First-principles data

Within r²SCAN, SrPtCuIn5 (Imm2) is found to have a σ_abs/V for a small spherical nanoparticle in water at λ = 400–700 nm of 14 μm²/μm³ and a σ_abs/V for a small spherical nanoparticle in water at λ = 700–1350 nm of 3.4 μm²/μm³. Within r²SCAN, rhombohedral SrAu6Ga (R-3m, #166) is found to have a mean atomic volume of 21.9 Å^3/atom. Within r²SCAN, ZrCoNiZn (F-43m) is found to have a mean atomic volume of 13.9 Å^3/atom. Within r²SCAN, hexagonal Mg6PtIn2 (P-62m, #189) is found to have a zz component of the In electric-field-gradient tensor in its principal axis system of 13.1 ×10²¹ V/m², an electric field gradient asymmetry η at the indium nucleus of 0.00, an In quadrupolar coupling constant C_Q (absolute value) of 244 MHz and a highest nuclear quadrupole resonance frequency of indium of 40.6 MHz. Within r²SCAN, tetragonal LaTiAlGe2 (I-4m2, #119) is found to have a zz component of the Ge electric-field-gradient tensor in its principal axis system of -12.5 ×10²¹ V/m², an electric field gradient asymmetry η at the germanium nucleus of 0.31, a Ge quadrupolar coupling constant C_Q (absolute value) of 59.4 MHz and a highest nuclear quadrupole resonance frequency of germanium of 9.82 MHz. C9H10AgClN6O4 (P-1) was studied in r²SCAN+rVV10, where its occupation n_4d per Ag atom equals 9.8, its mean energy of the filled silver 4d states measured from the valence band edge equals -2.01 eV, its occupation n_2p per C atom equals 2.5, its mean energy of the filled carbon 2p states measured from the valence band edge equals -5.74 eV, its occupation n_2p per O atom equals 4.7 and its mean energy of the filled oxygen 2p states measured from the valence band edge equals -3.90 eV. Within r²SCAN, orthorhombic Ag3Au2Ge (Imma, #74) is found to have a reflectance (λ = 450 nm) of 60 %, a reflectance (λ = 550 nm) of 63 %, a reflectance (λ = 633 nm) of 65 % and a reflectance (λ = 650 nm) of 66 %. hexagonal Ta4GaC3 (P63/mmc, #194) was studied in r²SCAN, where its σ_abs/V for a small spherical nanoparticle in water at λ = 400–700 nm equals 11 μm²/μm³ and its σ_abs/V for a small spherical nanoparticle in water at λ = 700–1350 nm equals 3.8 μm²/μm³. Within r²SCAN, orthorhombic La3HfP4 (Cmmm, #65) is found to have a minimum hafnium–phosphorus bond distance d_min of 2.73 Å and a minimum lanthanum–phosphorus bond distance d_min of 2.92 Å. orthorhombic Cs2HgI (Cmcm, #63) was studied in r²SCAN+rVV10, where its σ_abs/V for a small spherical nanoparticle in water at λ = 400–700 nm equals 7.6 μm²/μm³ and its σ_abs/V for a small spherical nanoparticle in water at λ = 700–1350 nm equals 21 μm²/μm³. Within r²SCAN, cubic LiDyRhSb (F-43m, #216) is found to have an energy separation ΔE to the next valence band of 0.23 eV. tetragonal Ti2NiIr2CuAl2 (P-4m2, #115) was studied in r²SCAN, where its B_0 equals 202 GPa. YPa2O6 (Immm) was studied in r²SCAN, where its Pa-projected spin moment magnitude from a calculation with spin-orbit coupling equals 0.27 Bohr magnetons and its total spin mag. moment incl. SO coupling equals 0.72 μB per formula unit. Within r²SCAN, hexagonal La2Pd6Si3 (P-62m, #189) is found to have an absorptive part of the interband relative permittivity at 3 eV of 12 and an absorptive part of the interband relative permittivity at 5 eV of 7.0. Within r²SCAN+rVV10, triclinic EuV2O2F8 (P-1, #2) is found to have a Fermi-level DOS projected onto Eu 5d orbitals (per eV per Eu atom) of 0.062, a Fermi-level DOS projected onto Eu 4f orbitals (per eV per Eu atom) of 2.75, a Fermi-level DOS projected onto V 3d orbitals (per eV per V atom) of 2.40, a Fermi-level DOS projected onto O 2p orbitals (per eV per O atom) of 0.003 and a Fermi-level DOS projected onto F 2p orbitals (per eV per F atom) of 0.12. trigonal Y3Pd2Zn (P-3m1, #164) was studied in r²SCAN, where its avg. Bader charge (Y) equals 1.60 e, its avg. Bader charge (Pd) equals -1.81 e and its avg. Bader charge (Zn) equals -1.18 e. Within r²SCAN, BaAgIn2Ge (Imm2) is found to have an occupation n_5p per Ba atom of 6.0, an occupied Ba 5p band center relative to the Fermi level of -13.93 eV, an occupation n_4d per Ag atom of 9.8, an occupied Ag 4d band center relative to the Fermi level of -4.92 eV, an occupation n_5s per In atom of 1.2 and an occupied In 5s band center relative to the Fermi level of -5.91 eV. ice XI (dihydrogen monoxide) was studied in r²SCAN+rVV10, where its mean H Bader volume equals 1.7 Å^3 and its mean O Bader volume equals 19.5 Å^3. Within r²SCAN, trigonal Ca4Mg3In2 (P-3m1, #164) is found to have a plasma energy of 3.32 eV, a root-mean-square Fermi velocity of 4.54 ×10⁵ m/s, a ρ_0 × λ of 21.5 ×10⁻¹⁶ Ω m², a smallest principal plasma frequency of 3.07 eV, a largest principal plasma frequency of 3.79 eV and a product of bulk resistivity and mean free path (ρ_0λ) along the optimal axis of 16.6 ×10⁻¹⁶ Ω m². Within r²SCAN, monoclinic ordered PdSn0.25Ge0.75 (Pm, #6) is found to have a σ_abs/V for a small spherical nanoparticle in water at λ = 400–700 nm of 14 μm²/μm³ and a σ_abs/V for a small spherical nanoparticle in water at λ = 700–1350 nm of 5.3 μm²/μm³. Within r²SCAN, cubic CaNi4Ag (F-43m, #216) is found to have an E_f of -0.01 eV/atom. orthorhombic aluminum orthoarsenate (C2221, #20) was studied in r²SCAN shifted to the HSE06 gap, where its lowest photon energy with direct absorption coefficient α_dir ≥ 1 μm⁻¹ equals 7.18 eV, its calculated excess of the optical onset over the energy gap equals 0.95 eV, its lowest photon energy with direct absorption coefficient α_dir ≥ 10 μm⁻¹ equals 7.49 eV, its absorption coefficient at 589 nm from direct transitions equals 0.00 per μm and its maximum theoretical PV efficiency for a 0.5-micrometer-thick absorber (direct absorption only) equals 0.0 %. monoclinic Na3U2NpS6 (C2/m, #12) was studied in r²SCAN, where its calculated band gap equals 0.00 eV. monoclinic BaHg2F8 (C2, #5) was studied in r²SCAN, where its conduction-band effective mass equals 34.00 mₑ. monoclinic FePTe (P21/c, #14) was studied in r²SCAN, where its ratio of bulk modulus to shear modulus equals 1.15, its speed of longitudinal sound waves equals 6.26 km/s, its transverse speed of sound equals 3.97 km/s, its Debye velocity equals 4.36 km/s, its characteristic Debye temperature Θ equals 510 K and its lower limit of lattice thermal conductivity equals 1.2 W/m-K. triclinic C30H28N2S16 (P-1, #2) was studied in r²SCAN+rVV10, where its mean C Bader volume equals 10.1 Å^3, its mean H Bader volume equals 6.6 Å^3, its mean N Bader volume equals 16.6 Å^3 and its mean S Bader volume equals 24.7 Å^3. Tc3Pt (P63/mmc) was studied in r²SCAN, where its absorptive part of the interband relative permittivity at 3 eV equals 42 and its absorptive part of the interband relative permittivity at 5 eV equals 10. Within r²SCAN, Pd14CuGe (Amm2) is found to have a plasma energy of 3.35 eV, a root-mean-square Fermi velocity of 2.36 ×10⁵ m/s, a ρ_0 × λ of 12.3 ×10⁻¹⁶ Ω m², a smallest principal plasma frequency of 2.58 eV, a largest principal plasma frequency of 3.89 eV and a product of bulk resistivity and mean free path (ρ_0λ) along the optimal axis of 9.15 ×10⁻¹⁶ Ω m². Within r²SCAN, rhombohedral La2CrAl3 (R-3m, #166) is found to have a minimum chromium–aluminum bond distance d_min of 2.84 Å and a closest La–La contact distance of 3.31 Å. monoclinic Ca6ZnIn3 (P21/m, #11) was studied in r²SCAN, where its DOS(E_F) equals 0.33 per eV per atom. rhombohedral FrCmPo2 (R-3m, #166) was studied in r²SCAN+rVV10, where its E_f equals -1.28 eV/atom. Ti4BC2 (Cmcm) was studied in r²SCAN, where its plasma energy equals 2.78 eV, its root-mean-square Fermi velocity equals 2.51 ×10⁵ m/s, its ρ_0 × λ equals 16.7 ×10⁻¹⁶ Ω m², its smallest principal plasma frequency equals 2.15 eV, its largest principal plasma frequency equals 3.45 eV and its product of bulk resistivity and mean free path (ρ_0λ) along the optimal axis equals 11.2 ×10⁻¹⁶ Ω m².